{"compound": "Ga2O3 in non-crystalline form", "system": "reaction Ga-O + H2S → Ga-SH + H-O of one molecule with one Ga-O bond, at one 1.79 Å bond picked for a low transition state and for a low product, with the attacked Ga bonded to 4 O, and the leaving O to 2 Ga at an angle of 103° to the bond", "method": "r²SCAN+rVV10", "remark": "not checked against measurements; a learned potential made the glass; the search is unsure in glasses with a metal", "encounter complex energy relative to the infinitely separated molecule and glass [eV]": -0.03}
{"compound": "OSG network (SiCOH) of composition Si22C22O33H66 with as many CH3 groups as silicon atoms", "system": "reaction Si-CH3 + H2S → Si-SH + CH4 of one molecule with one Si-CH3 bond, at one 1.84 Å bond picked as typical, with the attacked Si bonded to O at 1.63, O at 1.63, O at 1.63 and C at 1.84 Å, and the leaving C to 3 H and 1 Si at angles of 111°, 111° and 111° to the bond", "method": "r²SCAN on r²SCAN+rVV10 geometries", "remark": "not checked against measurements; the glass is a bond-switching model", "encounter complex energy relative to the infinitely separated molecule and glass [eV]": 0.21}
{"compound": "phosphosilicate glass (PSG) with P:Si = 1:8 (Si32P4O74 model)", "system": "reaction P-O + H2S → P-SH + H-O of one molecule with one P-O bond, at one 1.55 Å bond picked as typical, with the attacked P bonded to 4 O, and the leaving O to 1 P and 1 Si at an angle of 152° to the bond", "method": "PBE0-D3(BJ) on r²SCAN+rVV10 geometries", "remark": "not checked against measurements; the glass is a bond-switching model", "encounter complex energy relative to the infinitely separated molecule and glass [eV]": -0.02}
{"compound": "La2Si2O7 in non-crystalline form", "system": "reaction La-O + CH3OH → La-OCH3 + H-O of one molecule with one La-O bond, at one 2.64 Å bond picked as typical, with the attacked La bonded to 8 O, and the leaving O to 1 Si and 3 La at angles of 94°, 98° and 113° to the bond", "method": "r²SCAN+rVV10", "remark": "not checked against measurements; a learned potential made the glass; other bonds change too; the search is unsure in glasses with a metal", "encounter complex energy relative to the infinitely separated molecule and glass [eV]": 0.69}
{"compound": "amorphous SiO2 with one OH group to six Si (modelled as Si36O75H6)", "system": "reaction Si-OH + HBr → Si-Br + H2O of one molecule with one Si-OH bond, at one 1.61 Å bond picked as typical, with the attacked Si bonded to 4 O, and the leaving O to 1 H and 1 Si at an angle of 125° to the bond", "method": "r²SCAN on r²SCAN+rVV10 geometries", "remark": "not checked against measurements; the glass is a bond-switching model", "encounter complex energy relative to the infinitely separated molecule and glass [eV]": -0.05}
{"compound": "GeSe in non-crystalline form", "system": "reaction Ge-Se + H2 → Ge-H + H-Se of one molecule with one Ge-Se bond, at one 2.38 Å bond picked as typical, with the attacked Ge bonded to 2 Se and 2 Ge, and the leaving Se to 2 Ge at an angle of 105° to the bond", "method": "r²SCAN+rVV10", "remark": "not checked against measurements; a learned potential made the glass", "encounter complex energy relative to the infinitely separated molecule and glass [eV]": 0.59}
{"compound": "hydrogenated amorphous carbon (a-C:H) with 36% H (modelled as C96H54)", "system": "reaction C=C + HCl → C(Cl)-CH of one molecule with one C=C bond, at one 1.32 Å bond picked as typical, with the attacked C bonded to 3 C, and the double bond's other C to 1 H and 2 C at angles of 117° and 122° to the bond", "method": "r²SCAN on r²SCAN+rVV10 geometries", "remark": "not checked against measurements; the glass is a bond-switching model", "encounter complex energy relative to the infinitely separated molecule and glass [eV]": 1.37}
{"compound": "GeS2 in non-crystalline form", "system": "reaction S-S + H2O → S-OH + H-S of one molecule with one S-S bond, at one 2.02 Å bond picked as typical, with the attacked S bonded to 1 S and 1 Ge, and the leaving S to 1 S and 1 Ge at an angle of 105° to the bond", "method": "rev-vdW-DF2 on r²SCAN+rVV10 geometries", "remark": "not checked against measurements; a learned potential made the glass", "encounter complex energy relative to the infinitely separated molecule and glass [eV]": -0.37}
{"compound": "GeO2 in non-crystalline form", "system": "reaction Ge-O + CH3OH → Ge-OCH3 + H-O of one molecule with one Ge-O bond, at one 1.77 Å bond picked for a low transition state, with the attacked Ge bonded to 4 O, and the leaving O to 2 Ge at an angle of 124° to the bond", "method": "PBE0-D3(BJ) on r²SCAN+rVV10 geometries", "remark": "not checked against measurements; a learned potential made the glass; other bonds change too", "encounter complex energy relative to the infinitely separated molecule and glass [eV]": -0.87}
{"compound": "hydrogenated amorphous silicon carbide (SiC:H) with 42% H (modelled as Si40C44H60)", "system": "reaction Si-H + HBr → Si-Br + H2 of one molecule with one Si-H bond, at one 1.49 Å bond picked for a low product, with the attacked Si bonded to 1 H and 3 C, and the leaving H to 1 Si", "method": "r²SCAN+rVV10", "remark": "not checked against measurements; the glass is a bond-switching model", "encounter complex energy relative to the infinitely separated molecule and glass [eV]": 0.25}
{"compound": "amorphous GeSe2", "system": "reaction Se-Se + HBr → Se-Br + H-Se of one molecule with one Se-Se bond, at one 2.36 Å bond picked as typical, with the attacked Se bonded to 1 Ge and 1 Se, and the leaving Se to 1 Se and 1 Ge at an angle of 101° to the bond", "method": "r²SCAN on r²SCAN+rVV10 geometries", "remark": "not checked against measurements; a learned potential made the glass", "encounter complex energy relative to the infinitely separated molecule and glass [eV]": 0.07}
{"compound": "LaAlO3 in non-crystalline form", "system": "reaction Al-O + NH3 → Al-NH2 + H-O of one molecule with one Al-O bond, at one 1.79 Å bond picked as typical, with the attacked Al bonded to 4 O, and the leaving O to 2 Al and 1 La at angles of 93° and 126° to the bond", "method": "r²SCAN on r²SCAN+rVV10 geometries", "remark": "not checked against measurements; a learned potential made the glass; other bonds change too; the search is unsure in glasses with a metal; includes a lasting rearrangement of the glass", "encounter complex energy relative to the infinitely separated molecule and glass [eV]": 1.32}
{"compound": "As2Se3 in non-crystalline form", "system": "reaction Se-Se + HF → Se-F + H-Se of one molecule with one Se-Se bond, at one 2.33 Å bond picked as typical, with the attacked Se bonded to 1 Se and 1 As, and the leaving Se to 1 Se and 1 As at an angle of 103° to the bond", "method": "rev-vdW-DF2 on r²SCAN+rVV10 geometries", "remark": "not checked against measurements; a learned potential made the glass", "encounter complex energy relative to the infinitely separated molecule and glass [eV]": -0.43}
{"compound": "borophosphosilicate glass with three B and two P to 14 Si (modelled as Si28B6P4O75)", "system": "reaction B-O + H2S → B-SH + H-O of one molecule with one B-O bond, at one 1.36 Å bond picked for a low product, with the attacked B bonded to 3 O, and the leaving O to 1 B and 1 Si at an angle of 149° to the bond", "method": "r²SCAN on r²SCAN+rVV10 geometries", "remark": "not checked against measurements; the glass is a bond-switching model", "encounter complex energy relative to the infinitely separated molecule and glass [eV]": 0.00}
{"compound": "Si30B8O72 model of borosilicate glass with four B for every 15 Si", "system": "reaction Si-O + H2 → Si-H + H-O of one molecule with one Si-O bond, at one 1.63 Å bond picked as typical, with the attacked Si bonded to 4 O, and the leaving O to 2 Si at an angle of 126° to the bond", "method": "PBE0-D3(BJ) on r²SCAN+rVV10 geometries", "remark": "not checked against measurements; the glass is a bond-switching model", "encounter complex energy relative to the infinitely separated molecule and glass [eV]": -0.07}
{"compound": "Hf2Si2O5N2 in non-crystalline form", "system": "reaction Si-O + H2 → Si-H + H-O of one molecule with one Si-O bond, at one 1.66 Å bond picked as typical, with the attacked Si bonded to 2 O and 2 N, and the leaving O to 1 Si and 2 Hf at angles of 92° and 97° to the bond", "method": "r²SCAN on r²SCAN+rVV10 geometries", "remark": "not checked against measurements; a learned potential made the glass; the search is unsure in glasses with a metal", "encounter complex energy relative to the infinitely separated molecule and glass [eV]": 1.04}